freestanding ZrO₂ membrane with (1̄11) faces and 2 cation layers, derived from the monoclinic P21/c polymorph, surface oxygen replaced by fluorine (2 F per O), 4 O exchanged per side per 44 Å² by r²SCAN+rVV10 (remark: not checked against measurements; it may have no barrier to the lower form; only metastable) -> specific surface energy (mean of both faces, relative to the crystal and free HF and H2O at 0 K) -1.05 J/m², E − E_ref (ref.: bulk monoclinic P21/c with isolated HF and H₂O at 0 K) -724.1 meV per cation, energy of the exchange reaction between the bare film and HF, evolving H₂O, per O replaced by 2 F (negative if exothermic) -1.639 eV, E − E_min (E_min: lowest energy found for this film) 70 meV per cation, absolute electrostatic potential energy difference between the vacuum regions on either side of the slab 0.06 eV, change in ionization potential relative to the bare film (from the bulk VBM, averaged over both surfaces) 2.78 eV
isolated slab with 10 metal-atom layers built from bulk P42/nmc Hf₀.₅Zr₀.₅O₂ in the (112) orientation, indexed with a = 3.6 Å, b = 3.6 Å, c = 5.2 Å, alternating Hf/Zr layers, no adsorbates by LDA on r²SCAN+rVV10 geometries (remark: not checked against measurements; it may have no barrier to the lower form; only metastable) -> specific surface energy (mean of both faces) 1.86 J/m², energy above the bulk monoclinic (P21/c) polymorph 509.3 meV per cation, absolute electrostatic potential energy difference between the vacuum regions on either side of the slab 0.00 eV
a free-standing (101) film of 6 cation layers cut from rutile (P42/mnm) TiO2, 2×1 cell, with 2 HF taken up on each face per 50 Å² cell by LDA on r²SCAN+rVV10 geometries (remark: not checked against measurements) -> specific surface energy (mean of both faces, relative to the crystal and free HF at 0 K) -0.01 J/m², energy of adsorption on the initially bare film, per HF (negative when energetically favoured) -2.151 eV
hexagonal Ti₅Si₃ (P6₃/mcm), (101̄1)-oriented surface, outer planes as cut: TiSi/Ti/Si/Ti2 at depths of 0.0/0.3/0.4/1.0 Å by r²SCAN+rVV10//rev-vdW-DF2 (remark: not checked against measurements) -> specific surface energy (at mid-range chemical potentials) 2.63 J/m²
orthorhombic HfSi (Pnma), (110)-oriented surface, outer planes as cut: Hf/Si/Si/Hf at depths of 0.0/0.4/0.7/1.2 Å, axes: 6.9 × 3.8 × 5.2 Å by rev-vdW-DF2 (remark: not checked against measurements) -> specific surface energy 2.01 J/m²
10-cation-layer free-standing (112̄0) slab of hexagonal wurtzite ZnO (P63mc), O → NH substitution, 1 per 29 Å² on each side by PBEsol on r²SCAN+rVV10 geometries (remark: not checked against measurements) -> specific surface energy (mean of both faces, relative to the crystal and free NH3 and H2O at 0 K) 1.18 J/m², energy relative to the bulk wurtzite (P63mc) phase and free NH3 and H2O at 0 K 213.3 meV per cation, ΔE_rxn of the bare slab with NH₃, evolving H₂O, per O exchanged for NH (negative if exothermic) 0.232 eV
isolated slab of 4 cation layers cleaved from bulk rutile GeO₂ (P42/mnm) along the (110) plane, lattice relaxed parallel to the surface, original as-cut areas, both faces bare by r²SCAN on r²SCAN+rVV10 geometries (remark: not checked against measurements) -> specific surface energy (mean of both faces) 1.11 J/m², relative energy with respect to the bulk rutile phase (P42/mnm) 310.7 meV per cation, absolute electrostatic potential energy difference between the vacuum regions on either side of the slab 0.00 eV
cubic MgO (110) slab model (rock salt, Fm-3m, 10 cation layers, no substrate), 2 by 2 cell, top and bottom faces each with 2 × (peroxidic O added) per 50 Å² cell by r²SCAN on r²SCAN+rVV10 geometries (remark: not checked against measurements) -> specific surface energy (mean of both faces, relative to the crystal and free O2 at 0 K) 2.30 J/m², energy relative to the bulk rock salt (Fm-3m) phase and free O2 at 0 K 356.1 meV per cation, peroxide formation energy per added O, referenced to the clean slab and O₂ (negative = exothermic) -0.336 eV, absolute electrostatic potential energy difference between the vacuum regions on either side of the slab 0.00 eV